DFT results

* TiCrRu4Ir2 (space group Cmmm, No. 65): r2SCAN meta-GGA (remark: doubtful: the cells may be in different spin or electronic states, so their differences needn't come from the stated change) E_mix (ref. TiCrIr6 and TiCrRu6, both P4/mmm) -22.47 meV atom⁻¹